First-principles data

Formula & Symmetry & Theory & Number of electrons outside the atoms per formula unit \\
\hline
PdZn$_{2}$Zr$_{3}$ & P4mm, #99 & r²SCAN & 0.27 \\